DFT results

[r2SCAN fit to orders] CoTeO3 in Pnma, transition: Néel: molecular-field Néel point (fit to ordered spin states) = 68 K, Curie-Weiss temperature from energy mapping = -67 K, width of the magnon spectrum from mapping the energies of magnetic orders onto a spin model = 12 meV, magnon velocity vm by energy-mapping analysis = 4.9 km s⁻¹
[r2SCAN fit to orders] MnPt₇ in Fm3̄m, transition: Néel (remark: from a doubtful fit): molecular-field Néel point (fit to ordered spin states) = 60 K, Curie-Weiss temperature from energy mapping = -179 K, width of the magnon spectrum from mapping the energies of magnetic orders onto a spin model = 10 meV, magnon velocity vm by energy-mapping analysis = 5.8 km s⁻¹
[r2SCAN+U+rVV10 fit to orders] Fe(OH)2 in P-3m1, transition: Néel: molecular-field Néel point (fit to ordered spin states) = 30 K, Curie-Weiss temperature from energy mapping = 23 K, width of the magnon spectrum from mapping the energies of magnetic orders onto a spin model = 6 meV, magnon velocity vm by energy-mapping analysis = 0.40 km s⁻¹; vs experiment: Curie-Weiss temperature = 30 K (powder)
[r2SCAN fit to orders] manganese metastannate in R3c, transition: Néel: molecular-field Néel point (fit to ordered spin states) = 117 K, Curie-Weiss temperature from energy mapping = -144 K, width of the magnon spectrum from mapping the energies of magnetic orders onto a spin model = 12 meV, magnon velocity vm by energy-mapping analysis = 4.3 km s⁻¹; vs experiment: MnSnO3 (corundum, R-3c): Curie-Weiss temperature = -190 K (powder, high-pressure phase, fit above 50 K)